Simulation summary

When rhombohedral Ta₂V₃Si (R3̄m) is calculated with r2SCAN, the Ta 5d PDOS at EF (states/eV/Ta atom) is 0.56, the V 3d PDOS at EF (states/eV/V atom) is 0.99 and the Si 3p PDOS at EF (states/eV/Si atom) is 0.13.

We ran r2SCAN on orthorhombic Ti₈FeSi₂ (Immm) and found that its calculated energy band gap is 0.00 eV.